DFT results

formula, symmetry, functional, result
Ag₄Au₂TaNbSe₈, P4̄m2, PET-MAD-S 1.6 (machine-learned potential), volume 29.2 Å³ per atom
Li₅PSe, P4/mmm, DFT-HSE06, mean electron mass 0.44 electron masses